Calculated properties

[r2SCAN+U+rVV10] La3VO6 in Cmc21, (131) surface: E_surf = 1.1 J/m2